Simulation summary

Crystal & System & Functional & Remark & Hafnium 4f7/2 ionisation energy referred to the adsorbate-free surface's vacuum level after calibration against a single measured line [eV] \\
\hline
bare monoclinic HfO2(-111) & surface Hf atom (bonded to 6 O, and to O of the adsorbate; 1.2 Å below the adsorbate-free surface's top heavy atom) beside reacted H2O (split into OH (on Hf) and H (on O)), coverage 0.76 per nm² & PBEsol ΔSCF on r²SCAN+rVV10 geometries & its lab check passed, but had no case like this; its calibration, in a metal, may not carry over; other products may be lower; less sure for a transition metal in a compound & 21.08 \\